At the PBEsol level, CdAlGaSe3Te (P1) ((100) biaxial strain, ε = +1.5%) shows a wavenumber of the lowest-lying optical phonon at the Brillouin zone centre (negative if imaginary) of 56.56 cm-1, a one-third of the trace of the high-frequency dielectric tensor of 7.592 and a static refractive index n(0) averaged over directions of 2.755.

According to r²SCAN+D3(BJ), ZrMo2O8 (C2/m) has a wavenumber of the lowest-lying optical phonon at the Brillouin zone centre (negative if imaginary) of 70.41 cm-1.

At the PBEsol level, GaPO4 (C2221) shows a wavenumber of the lowest-lying optical phonon at the Brillouin zone centre (negative if imaginary) of 57.79 cm-1.

According to r2SCAN, ordered MgGe0.5Si0.5As2 (I-4) (cell parameters taken from Mg2SnSiAs4) has a wavenumber of the lowest-lying optical phonon at the Brillouin zone centre (negative if imaginary) of 86.90 cm-1, a one-third of the trace of the high-frequency dielectric tensor of 9.813 and a static refractive index n(0) averaged over directions of 3.133.